Calculated properties

Crystal; Symmetry; Functional; Computed band gap [eV]
tetragonal Sr3PbS4; P4/mmm, tetragonal; GW (G0W0@r2SCAN); 2.27